hexagonal B3LaN4 (No. 187) by r2SCAN meta-GGA => high-frequency dielectric constant ε∞ 4.99, minimum optical phonon frequency at q = 0 196 1/cm, wavenumber of the highest vibrational mode at the Brillouin zone center with TO–LO splitting 1403 1/cm, average polar-mode frequency ⟨ω⟩ 237 1/cm
RbGeF3 (R3m) by r2SCAN meta-GGA => ΔEf -2.57 eV per atom